First-principles data

Cs₂K₄IBr₅ in No. 65 / DFT-r2SCAN / Debye temperature from elastic constants: 136.6 K